Task: estimate the r²SCAN result for SrMgS$_2$O$_8$ (R$\bar{3}$).
Answer: elastic constant C33 85.98 GPa, elastic constant C44 46.82 GPa, Poisson's ratio (Hill average) 0.231, longitudinal speed of sound in a polycrystal 5.830 km/s, transverse speed of sound in a polycrystal 3.449 km/s and elastic Debye temperature 501.2 K

Task: estimate the PBEsol+DMFT result for MgAgAs-type TiPtGe ((110) plane strained biaxially by +1.2%).
Answer: largest lasting moment of a d shell in the paramagnet 0.054 μB and largest instantaneous moment of a d shell 1.573 μB

Q: What does MS-PBEl give for TiTaCu$_5$Pt (Pmm2) ((001) plane strained biaxially by -3.6%)?
A: The density of states within about 0.2 eV of the Fermi level is 0.640 states/eV per atom.

Q: What does r²SCAN give for IrPTe (Pmn2$_1$)?
A: The volume is 19.3 Å³ per atom.

Q: What does GGA-PBEsol give for LiMnS$_2$ (C2/m) (under 6 GPa)?
A: The volume is 13.3 Å³ per atom.

Q: What does GGA-PBEsol give for Sr$_2$Pd$_2$Ag (C2/c)?
A: The density is 6.999 g/cm³, the mean distance to the nearest neighbour is 2.864 Å, the lattice constant a is 9.998 Å, the lattice constant b is 5.771 Å, the lattice constant c is 8.426 Å and the β of the conventional cell is 104.5 °.

Task: estimate the GGA-PBEsol result for RuRhNiCu (Cmm2).
Answer: formation energy 0.29 eV per atom

Task: estimate the WC result for Sr$_2$Pd$_3$Sb$_4$ (P$\bar{4}$m2) (fixed Sr$_2$Ni$_3$Sb$_4$ cell).
Answer: density of states within about 0.2 eV of the Fermi level 0.353 states/eV per atom